[r2SCAN] SrCa2S3 (P-3m1), evaluated at temperature T = 600 K: third-order force as a percentage of the second-order force for classical thermal displacements = 25, percentage contribution of four-phonon processes to the scattering of heat-carrying phonons = 18, percentage contribution of tunneling to thermal conductivity = 5
[HSE06 + spin-orbit coupling] ScIr3Si7 (R-3c): intrinsic carrier density at room temperature = 1.8e+19 cm^-3, intrinsic carrier density at 600 K = 3.6e+19 cm^-3, intrinsic carrier density at 900 K = 6.7e+19 cm^-3